DFT results

Mo3S5Te (space group No. 157)
functional: HSE06
calculated lowest direct bandgap: 1.345 eV

Al2Se5 (space group No. 87), -1% equibiaxial strain in (001)
functional: HSE06
calculated lowest direct bandgap: 2.572 eV

La4N2Se3 (space group C2/c)
functional: rev-vdW-DF2
calculated lowest direct bandgap: 1.629 eV

Zn5Tl2S8 (space group I-4m2), on the lattice of Zn5In2S8
functional: HISS
calculated lowest direct bandgap: 2.181 eV

Ba2LaTaO6 (space group No. 148), -3% biaxial strain in (0001), no Poisson relaxation
functional: r2SCAN+D3(BJ)-ATM
calculated lowest direct bandgap: 4.433 eV

SnPtS2TeSe (space group No. 12), ε_[010] = -2.4%, uniaxial
functional: rVV10
calculated lowest direct bandgap: 0.324 eV

HfSn4S6Se4 (space group P3m1), -1.5% biaxial strain in the (0001) plane
functional: DSH
calculated lowest direct bandgap: 2.026 eV

VRhGe (space group No. 216)
functional: HSE06
calculated lowest direct bandgap: 1.849 eV
hole effective mass m_h* harmonically averaged over directions: 0.950 m₀
Voigt–Reuss–Hill shear modulus: 69.93 GPa
Hill-averaged Young's modulus: 187.3 GPa
elastic modulus C11: 262.8 GPa
elastic modulus C12: 160.3 GPa